Simulation summary

crystal, case, method, result
"hydroxylated monoclinic HfO2(001), with 7.6 bridging OH per nm², after replacing 7.6 OH per nm² by Cl", 1.05 nm² cell, r2SCAN+rVV10, average Bader charge on added Cl atoms coordinated to 2 Hf -0.68 e; average Cl–Hf distance for added Cl with 2 bonded Hf neighbours 2.618 Å
surface formed by adsorbing HF on bare AlN(101̄0) at an areal density of 4.3 nm⁻², surface area of 0.93 nm² per cell, r2SCAN+rVV10, average Bader charge on added H atoms coordinated to 1 N 0.41 e; average H–N distance for added H with 1 bonded N neighbours 1.026 Å